First-principles data

According to vdW-DF2, AgCuHgSnS4 (I-4) (+0.5% biaxial strain in the (100) plane) has an elastic strain energy of 0.139 meV per atom and an average in-plane stress (σxx + σyy)/2 (tensile > 0) of 0.199 GPa.
According to DFT-r2SCAN, MgSc2Ti (P4/mmm, No. 123) has an E_form of 0.00 eV atom⁻¹.
According to PBEsol+DMFT, MoSiC2 (R3m, No. 160) has a maximum long-time d-shell magnetic moment in the paramagnetic phase of 0.168 μB, an instantaneous d-shell moment (maximum over sites) of 1.750 μB and a m*/m_band of 1.153.
At the r2SCAN+D3(BJ)-ATM level, MgAg2SnS4 (P-42m, No. 111) shows a lowest ω_opt(Γ) (< 0 if imaginary) of 27.46 cm⁻¹.
At the DFT-r2SCAN level, PrIrPt (Imma, No. 74) shows a DOS within ~0.2 eV of EF of 0.923 states/eV per atom, a spin polarization around the Fermi energy of 37.23 % and a max. atomic spin moment ms of 2.154 μB.
According to DFT (LDA), Ta3Tl (P4/mmm, No. 123) (pressure: 4.5 GPa) has a DOS within ~0.2 eV of EF of 0.519 states/eV per atom and a Fermi velocity averaged over the Fermi surface of 3.665 10⁵ m/s.
According to DFT-PBEsol, AuPd3 (Pmm2) has an intrinsic resistivity at 300 K of 18.4 μΩ-cm.
At the r2SCAN-L level, Ga2SiS (I-42d) (+1% uniaxial strain along [100]) shows an elastic strain energy of 0.513 meV per atom and a uniaxial stress σ (positive in tension) of 0.686 GPa.
At the r2SCAN+rVV10 level, MnRu2As (Fm-3m, No. 225) shows a DOS within ~0.2 eV of EF of 0.571 states/eV per atom, a Fermi velocity averaged over the Fermi surface of 3.388 10⁵ m/s, a spin polarization around the Fermi energy of 91.74 % and a max. atomic spin moment ms of 3.639 μB.
At the DFT-r2SCAN level, In3Al2GaSb6 (P31m, No. 157) ((0001) biaxial strain, ε = -0.75%) (remark: without LO-TO splitting) shows a highest phonon wavenumber at q = 0 (without LO–TO splitting) of 304 cm⁻¹.
At the HSE06+D3(BJ) level, SbNTe (P21/c, No. 14) ((001) biaxial strain, ε = +1%) (remark: doubtful: the cells may differ in a second way, such as a distortion that only some of them made, so their differences needn't come from the stated change) shows a calculated band-gap energy of 1.14 eV.
At the LAK level, Na2Mg2Si2O7 (P-31m, No. 162) shows an E_form of -2.86 eV atom⁻¹.
According to HLE17, Cd2SiTe4 (I-42m, No. 121) has a calculated direct gap Eg,dir of 2.024 eV.
According to DFT-HSE06, MgCdAl4O8 (F-43m) (remark: doubtful: it includes the strain energy of another functional's geometry) has a CdAl2O4–MgAl2O4 mixing energy (Fd-3m endmembers as reference) of 16.40 meV per atom.
According to DFT-PBEsol, Zr4SbC2As (P-6m2) has a GH of 80.84 GPa, an E_Hill of 206.9 GPa, a single-crystal elastic constant C11 of 227.6 GPa, a single-crystal elastic constant C12 of 114.3 GPa, a single-crystal elastic constant C13 of 115.1 GPa and a single-crystal elastic constant C33 of 269.7 GPa.
At the DFT-r2SCAN level, ordered Zr0.5Ti0.5Ge0.5Si1.5 (C2, No. 5) shows an average volume per atom of 15.8 Å3/atom.
At the DFT-HSE06 level, PbCdSnS3 (P3m1, No. 156) ((0001) biaxial strain, ε = +0.75%) shows a calculated direct gap Eg,dir of 0.918 eV, an elastic strain energy of 0.806 meV per atom and an average in-plane stress (σxx + σyy)/2 (tensile > 0) of 0.726 GPa.
According to MACE-MPA-0 (machine-learned potential), K2LiSb (F-43m, No. 216) has an average volume per atom of 29.5 Å3/atom.
At the AM05 level, KC2N2Br (C2/m, No. 12) shows a calculated band-gap energy of 5.17 eV.
At the SevenNet-0 (machine-learned potential) level, AuMg2AlTe4 (I-42m, No. 121) (pressure: 1.5 GPa) shows an average volume per atom of 31.5 Å3/atom.
At the SevenNet-l3i5 (machine-learned potential) level, Ba4SbAs3O14 (C2/m, No. 12) shows a Debye temperature from elastic constants of 468.2 K.
At the HSE03 level, Heusler ScPd2Sn (Fm-3m) (+3% uniaxial strain along [001], other dimensions held) shows a DOS within ~0.2 eV of EF of 0.393 states/eV per atom and a Fermi velocity averaged over the Fermi surface of 6.163 10⁵ m/s.
At the r2SCAN+rVV10 level, Mo4STe7 (P3m1) shows a lowest ω_opt(Γ) (< 0 if imaginary) of 16.00 cm⁻¹.
According to DFT-r2SCAN, ScZrRh6 (P4/mmm, No. 123) has a unit-cell edge length a of 5.537 angstrom, a lattice constant c of 3.911 angstrom, a D_calc of 10.44 g/cc and a mean nearest-neighbor separation of 2.760 angstrom.
According to DFT-r2SCAN, AgInSn (P63mc, No. 186) has an E_form of 0.07 eV atom⁻¹.
According to WC, Hf2PdPt3 (P4mm, No. 99) has a DOS within ~0.2 eV of EF of 0.571 states/eV per atom.
At the DFT (LDA) level, ordered LaNiGe0.5Si0.5 (P-6m2, No. 187) shows a calculated band-gap energy of 0.00 eV.
At the DFT-r2SCAN level, Nb5C2N3 (P-6m2, No. 187) shows a unit-cell edge length a of 2.993 angstrom, a lattice constant c of 14.32 angstrom, a D_calc of 7.930 g/cc and a mean nearest-neighbor separation of 2.232 angstrom.
At the DFT-PBEsol level, Sr2MgH6 (P-3m1) shows an average volume per atom of 11.7 Å3/atom.
At the DFT-PBEsol level, ordered Ge0.5Si0.5O2 (Cmmm, No. 65) (pressure: 4 GPa) (remark: without LO-TO splitting) shows a highest phonon wavenumber at q = 0 (without LO–TO splitting) of 891 cm⁻¹.
According to DFT-r2SCAN, CaGeF6 (Fm-3m, No. 225) has a CBM effective mass of 0.67 m_0.
According to MACE-MPA-0 (machine-learned potential), LaPtInGa2 (F222, No. 22) has an average volume per atom of 21.1 Å3/atom.